Ru at the Si site of the Σ9 (221) symmetric tilt grain boundary about [1-10] in fluorite CoSi2, solute concentration per unit boundary area: 0.79 nm⁻²
functional: GGA-PBEsol
remark: not checked against measurements
segregation energy at the most favorable site relative to the corresponding bulk CoSi2 site, negative if segregating: -1.41 eV